Simulation summary

Task: estimate the HSE result for V_Ge-As_Ge in Ge (at the measured lattice, charge -2, spin 1/2, about Cs symmetry, nucleus: Ge with 4 Ge at 2.45 to 2.46 Å, 4.28 Å from the atom with the most spin, mean of 2 alike) (remark: probably depends on the cell's size; sensitive to the k-mesh; the isotropic part lacks core polarization).
Answer: ⁷³Ge Fermi contact hyperfine interaction -4.54 MHz and anisotropic ⁷³Ge hyperfine coupling constant b (A∥ = a + 2b) -1.21 MHz